1. ordered LaIn₀.₂₅Ga₀.₇₅(11-20) [R-3m, No. 166], d_slab = 5.3 Å: DFT (r2SCAN) (remark: doubtful: the cells may differ in a second way, such as a distortion that only some of them made, so their differences needn't come from the stated change) slab thickness between the outermost nuclei 3.246 Å
2. KHO [P21/c], (010) surface, 7.9 Å film: DFT (r2SCAN) slab thickness between the outermost nuclei 7.240 Å, minimum nearest-neighbour distance 0.962 Å
3. HCdOF(100) [Pmn2₁, No. 31], d_slab = 12.1 Å: hybrid DFT (HSE06) slab thickness between the outermost nuclei 10.83 Å, minimum nearest-neighbour distance 0.970 Å
4. Cs2CrF6 [Fm-3m], (110) surface, 6.3 Å film: DFT (r2SCAN) slab thickness between the outermost nuclei 5.420 Å
5. LuCoH₃(100) [Cmcm, No. 63], d_slab = 5.3 Å: DFT (r2SCAN) slab thickness between the outermost nuclei 3.953 Å, minimum nearest-neighbour distance 1.611 Å
6. BaSr₂Ca₃(110) [P4/mmm, No. 123], d_slab = 9.7 Å: DFT (r2SCAN) (remark: doubtful: the cells may differ in a second way, such as a distortion that only some of them made, so their differences needn't come from the stated change) slab thickness between the outermost nuclei 6.873 Å
7. LaOH [R-3m], (11-20) surface, 8.0 Å film: hybrid DFT (HSE06) slab thickness between the outermost nuclei 6.144 Å, minimum nearest-neighbour distance 2.282 Å
8. Ga₃PAs₂(110) [C222₁, No. 20], d_slab = 5.3 Å: hybrid DFT (HSE06) (remark: doubtful: the cells may differ in a second way, such as a distortion that only some of them made, so their differences needn't come from the stated change) slab thickness between the outermost nuclei 5.637 Å
9. Ti₃In(110) [Fm-3m, No. 225], d_slab = 4.6 Å: DFT (PBEsol) (remark: doubtful: the cells may differ in a second way, such as a distortion that only some of them made, so their differences needn't come from the stated change) slab thickness between the outermost nuclei 3.288 Å, minimum nearest-neighbour distance 2.645 Å
10. Sr₂PtH₆(110) [Cmce, No. 64], d_slab = 10.3 Å: hybrid DFT (HSE06) slab thickness between the outermost nuclei 9.678 Å, minimum nearest-neighbour distance 1.647 Å
11. H₂MnOCl₂(100) [Pnma, No. 62], d_slab = 13.3 Å: hybrid DFT (HSE06) slab thickness between the outermost nuclei 13.43 Å, minimum nearest-neighbour distance 0.957 Å
12. InHBr(001) [C2/m, No. 12], d_slab = 13.4 Å: DFT (PBEsol) slab thickness between the outermost nuclei 11.51 Å, minimum nearest-neighbour distance 0.763 Å